Crystal; Space group; Case; Functional; Remark; Result
Ti2GeN; P6_3/mmc, No. 194; bismuth substituting for titanium, with 6.25% bismuth; DFT-r2SCAN; -; density of states N(E) averaged over approximately E_F ± 0.4 eV 0.565 states/eV per atom
Rh2NiPtGe2; P-4m2, No. 115; -; PET-OMat-S (machine-learned potential); -; Debye temperature from elastic constants 315.3 K
YbAu2Si2(100); I4/mmm, No. 139; 6.4 Å thick layer; DFT-HSE06; doubtful: it includes the strain energy of another functional's geometry; γ_surf 1.06 J/m2
BaSrCuSi2O7; P2_1, No. 4; -; MACE-MPA-0 (machine-learned potential); -; bulk modulus B_0 81 GPa
Y4Ag3Zn(110); P4/mmm, No. 123; 12.6 Å thick layer; HISS; -; computed VBM–CBM gap 0.00 eV
BaMgAu2Ga; I-4m2; neutral Mg-on-Au antisite, 25-atom cell, from the pure elements; PET-OMAD-S (machine-learned potential); -; E_f 1.28 eV
Ag2TcI6; R-3, No. 148; neutral vacant silver site, pure-element reservoirs, 36-atom supercell; MACE-MPA-0 (machine-learned potential); doubtful: it includes the strain energy of another functional's geometry; E_f 0.39 eV
ordered Sn0.5Ge0.5Te; C2, No. 5; neutral vacant tin site (site 1 of 3), supercell size: 36 atoms; DFT-r2SCAN; -; "mean radial shift ⟨Δr⟩ of the defect's first neighbours (negative if inward) -0.002 Å; largest displacement magnitude among host-lattice atoms 0.472 Å"
Ta2NbVO10; P-4m2, No. 115; -; DFT-PBEsol; -; "max. Γ phonon freq. (computed cell) 1006 cm^-1; 50th-percentile optical transition energy 5.755 eV; energy relative to the composition-weighted average of TaVO5 and TaNbO5 in their P4/n forms 10.94 meV per atom"
Fe3PtPd2; Pmmm, No. 47; neutral iron antisite on the platinum site, supercell size: 36 atoms; SOGGA; -; "density of states N(E) averaged over approximately E_F ± 0.4 eV 0.837 states/eV per atom; spin polarisation of the electronic states near the Fermi level -57.87 %; total spin moment m_s of the cell 62.16 Bohr magnetons; maximum site-projected spin moment 3.020 Bohr magnetons"
Pd2Ge3(001); Pnma, No. 62; 9.5 Å thick layer; r2SCAN+SOC; -; density of states N(E) averaged over approximately E_F ± 0.2 eV 0.304 states/eV per atom
CoBr2 (cobalt dibromide); P-3m1, No. 164; 2D sheet, thickness of 2 layers; vdW-DF-cx+U+SOC; -; CBM depth below vacuum 4.52 eV